Computed values

monoclinic LiAg3Ni2O6 (space group C2/m), temperature: 300
functional: r²SCAN+U
largest eigenvalue of κ_lat (r2SCAN+U, phonon BTE, T = 300 K): 32.96 W/m-K
average κ_L at room temperature without isotope scattering (r2SCAN+U, phonon BTE): 26.68 W/m-K
relative weight of four-phonon processes in the scattering of heat-conducting phonons at room temperature (r2SCAN+U Boltzmann transport): 12.7 %
thermal-conductivity-weighted median phonon mean free path Λ_50 at room temperature (Boltzmann transport, r2SCAN with Hubbard U): 52.4 nm
lattice thermal conductivity along the a axis at room temperature from the Boltzmann transport equation with r2SCAN+U: 23.10 W/m-K
lattice thermal conductivity along the b axis at room temperature (BTE, r2SCAN+U): 21.77 W/m-K

monoclinic Sr3WO6 (space group P21/c), temperature: 300
functional: r²SCAN+U
largest eigenvalue of κ_lat (r2SCAN+U, phonon BTE, T = 300 K): 1.96 W/m-K
average κ_L at room temperature without isotope scattering (r2SCAN+U, phonon BTE): 1.81 W/m-K
relative weight of four-phonon processes in the scattering of heat-conducting phonons at room temperature (r2SCAN+U Boltzmann transport): 18.9 %
thermal-conductivity-weighted median phonon mean free path Λ_50 at room temperature (Boltzmann transport, r2SCAN with Hubbard U): 14.0 nm
lattice thermal conductivity along the a axis at room temperature from the Boltzmann transport equation with r2SCAN+U: 1.73 W/m-K
lattice thermal conductivity along the b axis at room temperature (BTE, r2SCAN+U): 1.75 W/m-K